Computed values

Within PET-OMat-S (machine-learned potential), AlC2N in Pmm2, no. 25 (remark: without LO-TO splitting) is found to have a top zone-centre optical mode of 1012 cm⁻¹.